Computed values

Calculations on the aqueous conversion of [Cu(SO4)(H2O)3]⁻ (roughly tetrahedral, singlet, ligand bound by 1 sulfuryl O) to [Cu(SO4)(H2O)]⁻ (linear, singlet, ligand bound by 1 sulfuryl O) (balanced by liquid water; ligand, in any protonation state: sulfate) with LC-ωPBE-D3(BJ)/SMD//B3LYP-D4 with no outer waters (remark: not checked against measurements) yield a standard-state Gibbs free energy change (25 °C) of -11.9 kJ mol⁻¹. With r2SCAN-D4/SMD//B3LYP-D4 with no outer waters, we obtain for the aqueous conversion of [WO2(O2)(OH)]⁻ (roughly trigonal bipyramidal, singlet, ligand bound by 2 O) to [WO2(O2)(OH)(H2O)]⁻ (octahedral, singlet, ligand bound by 2 O) (balanced by liquid water; ligand, in any protonation state: peroxide) (remark: not checked against measurements) a standard-state Gibbs free energy change (25 °C) of 18.9 kJ mol⁻¹. With LC-ωPBE-D3(BJ)/SMD//B3LYP-D4 with no outer waters, we obtain for the aqueous conversion of [La(C5H7O2)(H2O)7]²⁺ (tricapped trigonal prismatic, singlet, ligand bound by 2 carbonyl O) to [La(C5H7O2)(H2O)5]²⁺ (capped octahedral, singlet, ligand bound by 2 carbonyl O) (balanced by liquid water; ligand, in any protonation state: acetylacetonate) (remark: not checked against measurements) a standard-state Gibbs free energy change (25 °C) of -0.8 kJ mol⁻¹. With ωB97M-V/SMD//B3LYP-D4 with no outer waters, we obtain for the aqueous conversion of [Sn(C6H4O2)(H2O)2] (distorted seesaw, singlet, ligand bound by 2 phenolic O) to [Sn(C6H4O2)(H2O)] (trigonal pyramidal, singlet, ligand bound by 2 phenolic O) (balanced by liquid water; ligand, in any protonation state: catecholate) (remark: not checked against measurements) a standard-state Gibbs free energy change (25 °C) of -5.4 kJ mol⁻¹. With PBE0-D3(BJ)/SMD//B3LYP-D4 with no outer waters, we obtain for the aqueous conversion of [Cu(NO3)2(H2O)2]⁻ (tetrahedral, singlet, ligand bound by 2 O) to [Cu(NO3)2(H2O)]⁻ (T-shaped, singlet, ligand bound by 2 O) (balanced by liquid water; ligand, in any protonation state: nitrate) (remark: not checked against measurements) a standard-state Gibbs free energy change (25 °C) of -6.4 kJ mol⁻¹. Calculations on the aqueous conversion of [VO(C2O4)(OH)(H2O)2] (distorted octahedral, singlet, ligand bound by 2 carboxyl O) to [VO2(C2HO4)(H2O)2] (octahedral, singlet, ligand bound by 2 carboxyl O, protonated at carboxyl O) (balanced by liquid water; ligand, in any protonation state: oxalate) with ωB97M-V/SMD//B3LYP-D4 with no outer waters (remark: not checked against measurements) yield a standard-state Gibbs free energy change (25 °C) of 9.1 kJ mol⁻¹. Calculations on the aqueous conversion of [Fe(HP2O7)(OH)(H2O)3]⁻ (octahedral, sextet, ligand bound by 2 phosphoryl O, protonated at phosphoryl O) to [Fe(H2P2O7)(OH)2(H2O)2]⁻ (octahedral, sextet, ligand bound by 2 phosphoryl O, protonated at phosphoryl O ×2) (balanced by liquid water; ligand, in any protonation state: pyrophosphate) with ωB97M-V/SMD//B3LYP-D4 with no outer waters (remark: not checked against measurements) yield a standard-state Gibbs free energy change (25 °C) of 5.6 kJ mol⁻¹. Calculations on the aqueous conversion of [TiO(H2O)5]²⁺ (octahedral, singlet) to [TiO(H2O)6]²⁺ (pentagonal bipyramidal, singlet) (equation balanced using liquid H2O) with ωB97M-V/SMD//B3LYP-D4 with no outer waters (remark: not checked against measurements) yield a standard-state Gibbs free energy change (25 °C) of 32.3 kJ mol⁻¹. With LC-ωPBE-D3(BJ)/SMD//B3LYP-D4 with no outer waters, we obtain for the aqueous conversion of [CeF(OH)(H2O)5]⁺ (distorted capped trigonal prismatic, doublet) to [CeF(OH)(H2O)4]⁺ (octahedral, doublet) (equation balanced using liquid H2O) (remark: not checked against measurements) a standard-state Gibbs free energy change (25 °C) of -13.2 kJ mol⁻¹. With PBE0-D3(BJ)/SMD//B3LYP-D4 with no outer waters, we obtain for the aqueous conversion of [Sc(OH)(H2O)5]²⁺ (octahedral, singlet) to [Sc(OH)(H2O)7]²⁺ (dodecahedral, singlet) (equation balanced using liquid H2O) (remark: not checked against measurements) a standard-state Gibbs free energy change (25 °C) of 37.9 kJ mol⁻¹. Calculations on the aqueous conversion of [Cu(C2O4)2]³⁻ (distorted T-shaped, singlet, ligand bound by 3 carboxyl O) to [Cu(C2O4)2]³⁻ (tetrahedral, singlet, ligand bound by 4 carboxyl O) (ligand, in any protonation state: oxalate) with LC-ωPBE-D3(BJ)/SMD//B3LYP-D4 with no outer waters (remark: not checked against measurements) yield a standard-state Gibbs free energy change (25 °C) of -1.0 kJ mol⁻¹. Calculations on the aqueous conversion of [LaF3(OH)(H2O)3]⁻ (distorted capped trigonal prismatic, singlet) to [LaF3(OH)(H2O)]⁻ (trigonal bipyramidal, singlet) (balanced by liquid water) with LC-ωPBE-D3(BJ)/SMD//B3LYP-D4 with no outer waters (remark: not checked against measurements) yield a standard-state Gibbs free energy change (25 °C) of -22.4 kJ mol⁻¹. Calculations on the aqueous conversion of [Fe(C2H3O2)2(H2O)4]⁺ (octahedral, sextet, ligand bound by 2 carboxyl O) to [Fe(C2H3O2)2(H2O)3]⁺ (octahedral, sextet, ligand bound by 3 carboxyl O) (balanced by liquid water; ligand, in any protonation state: acetate) with r2SCAN-D4/SMD//B3LYP-D4 with no outer waters (remark: not checked against measurements) yield a standard-state Gibbs free energy change (25 °C) of 4.1 kJ mol⁻¹. Calculations on the aqueous conversion of [In(C2H3O2)(H2O)5]²⁺ (octahedral, singlet, ligand bound by 1 carboxyl O) to [In(C2H3O2)(H2O)4]²⁺ (octahedral, singlet, ligand bound by 2 carboxyl O) (balanced by liquid water; ligand, in any protonation state: acetate) with PBE0-D3(BJ)/SMD//B3LYP-D4 with no outer waters (remark: not checked against measurements) yield a standard-state Gibbs free energy change (25 °C) of 11.8 kJ mol⁻¹. With LC-ωPBE-D3(BJ)/SMD//B3LYP-D4 with no outer waters, we obtain for the aqueous conversion of [TeCl(OH)3(H2O)2] (distorted octahedral, singlet) to [TeCl(OH)3] (seesaw, singlet) (balanced by liquid water) (remark: not checked against measurements) a standard-state Gibbs free energy change (25 °C) of -22.2 kJ mol⁻¹. Calculations on the aqueous conversion of [Ga(C2H4NO2)(H2O)4]²⁺ (octahedral, singlet, ligand bound by 1 O on N and 1 carbonyl O, protonated at amide N) to [Ga(C2H5NO2)(OH)(H2O)4]²⁺ (octahedral, singlet, ligand bound by 1 carbonyl O, protonated at O on N and amide N) (balanced by liquid water; ligand, in any protonation state: acetohydroxamate) with LC-ωPBE-D3(BJ)/SMD//B3LYP-D4 with no outer waters (remark: not checked against measurements) yield a standard-state Gibbs free energy change (25 °C) of 33.9 kJ mol⁻¹.